DFT results

KDy(CO3)2 [C2/c] by r2SCAN -> hole mass along an axis tilted 13° from [101] 2.2 m_0, m*_h,b 2.9 m_0, effective mass of holes in the [10−1] direction 14 m_0
C9H6BrNO [P21/c, no. 14] by r2SCAN+rVV10 -> hole mass along an axis tilted 2° from [101] 4.6 m_0
C12H18Au2CuN6 [P21] by r2SCAN+rVV10 -> m*_h,b 36 m_0
K2Sn(AsO4)2 [P-3] by r2SCAN -> effective mass of holes in the a–b plane 11 m_0, hole effective mass along [001] 9.6 m_0
orthorhombic MgSiO3 perovskite by r2SCAN -> m*_h,b 1.1 m_0, a-axis hole effective mass 3.4 m_0, hole effective mass along [001] 6.1 m_0
C16H32N4O8S2 [P-1, no. 2] by r2SCAN+rVV10 -> hole effective mass m_h* at 5° from [010] 19 m_0
Rb2AgSb [Cmcm] by r2SCAN+rVV10 -> m*_h,b 2.4 m_0, hole effective mass along [001] 2.5 m_0, a-axis hole effective mass 6.8 m_0
ordered KSn0.5Ge0.5Br3 [R3, no. 146] by r2SCAN+rVV10 -> effective mass of holes in the a–b plane 0.25 m_0, hole effective mass along [001] 0.26 m_0
NaIBr3 [P-1, no. 2] by r2SCAN+rVV10 -> hole effective mass m_h* at 16° from the (100) normal 0.47 m_0, hole mass 19° off the (010) normal 2.1 m_0, hole effective mass at 18° from the c axis 12 m_0
MgV3O8 [C2/c] by r2SCAN+U -> a-axis hole effective mass 3.3 m_0, m*_h,b 3.8 m_0
AgSeO4 [C2/c, no. 15] by r2SCAN -> hole effective mass at 2° from the c axis 1.5 m_0, hole effective mass m_h* at 2° from the (100) normal 2.8 m_0, m*_h,b 5.2 m_0
Sr2LaPaS6 [R3, no. 146] by r2SCAN+rVV10 -> effective mass of holes in the a–b plane 5.2 m_0, hole effective mass along [001] 6.0 m_0
Cs3PdCl5 [P4/mbm, no. 127] by r2SCAN+rVV10 -> effective mass of holes in the a–b plane 14 m_0, hole effective mass along [001] 10 m_0
TbYAg2Se4 [Cmm2] by r2SCAN -> hole effective mass along [001] 0.58 m_0, a-axis hole effective mass 0.60 m_0, m*_h,b 0.61 m_0
Rb3HoSb2Te6 [C2/m, no. 12] by r2SCAN+rVV10 -> m*_h,b 0.43 m_0, a-axis hole effective mass 0.43 m_0, hole effective mass perpendicular to the ab plane 44 m_0
Ca2TaN3 [Cmc21] by r2SCAN -> hole effective mass along [001] 0.62 m_0, m*_h,b 1.3 m_0, a-axis hole effective mass 7.9 m_0
Na3Er3ThTe8 [R-3m] by r2SCAN+rVV10 -> effective mass of holes in the a–b plane 0.45 m_0, hole effective mass along [001] 3.3 m_0
CsAgCu2Br4 [I222, no. 23] by r2SCAN+rVV10 -> m*_h,b 1.4 m_0, hole effective mass along [001] 2.2 m_0, a-axis hole effective mass 3.3 m_0
C16H24N6O8 [P-1, no. 2] by r2SCAN+rVV10 -> hole mass along an axis tilted 6° from [1−10] 7.8 m_0
Ca2Mn2Si4O11(OH)4·2H2O [C2, no. 5] by r2SCAN+U -> m*_h,b 1.2 m_0, a-axis hole effective mass 2.6 m_0
C14H11N3O5 [P-1, no. 2] by r2SCAN+rVV10 -> hole mass along an axis tilted 21° from [11−1] 1.8 m_0, hole mass along an axis tilted 8° from [011] 8.7 m_0, hole mass along an axis tilted 27° from [1−11] 32 m_0
Rb4U3O8(AsO4)2 [P21/m, no. 11] by r2SCAN -> a-axis hole effective mass 4.0 m_0
Ba3MnNpS6 [R-3c, no. 167] by r2SCAN+rVV10 -> effective mass of holes in the a–b plane 3.0 m_0, hole effective mass along [001] 2.4 m_0
Sr3Cr2HfO9 [C2, no. 5] by r2SCAN+U -> m*_h,b 1.8 m_0, hole mass along an axis tilted 14° from [10−1] 9.7 m_0
PrTbH2Br4 [P-6m2] by r2SCAN+rVV10 -> effective mass of holes in the a–b plane 2.2 m_0, hole effective mass along [001] 3.2 m_0
CsK2FeH6 [I4/mmm] by r2SCAN -> effective mass of holes in the a–b plane 43 m_0
K2Pu3Cl8 [C2/m, no. 12] by r2SCAN+rVV10 -> m*_h,b 1.4 m_0, hole effective mass at 7° from the c axis 9.7 m_0, hole effective mass m_h* at 7° from the (100) normal 30 m_0
Li5BSe4 [Pmmn, no. 59] by r2SCAN -> a-axis hole effective mass 0.52 m_0, m*_h,b 4.6 m_0, hole effective mass along [001] 5.0 m_0
NaLiSiF6 [P312, no. 149] by r2SCAN -> effective mass of holes in the a–b plane 35 m_0, hole effective mass along [001] 37 m_0
C6H8N10O10 [P-1, no. 2] by r2SCAN+rVV10 -> hole mass along an axis tilted 7° from [11−1] 1.3 m_0, hole mass along an axis tilted 17° from [011] 8.9 m_0, hole mass along an axis tilted 5° from [1−10] 29 m_0
C6H24N4O8 [P-1] by r2SCAN+rVV10 -> hole effective mass m_h* at 4° from [010] 12 m_0
C5H11CuN3O3 [P-1] by r2SCAN+rVV10 -> hole mass along an axis tilted 2° from [1−10] 24 m_0